First-principles data

With N12, we obtain for Cd2Pb3S5 [C2/m] (remark: doubtful: it includes the strain energy of another functional's geometry) a formation enthalpy of -0.40 eV atom⁻¹.
Calculations on C7H8N4Se [P21] with r²SCAN+D3(BJ) (remark: doubtful: two programs disagree under rVV10) yield a lattice parameter a of 4.330 Å.
Calculations on Ti3PbO [Pm-3m] with hybrid DFT (HSE06) yield a total magnetic moment per atom of 0.92 μ_B/atom.
Calculations on Ag8Co [I4/mmm] with DFT (PBEsol) yield a formation enthalpy of 0.16 eV atom⁻¹.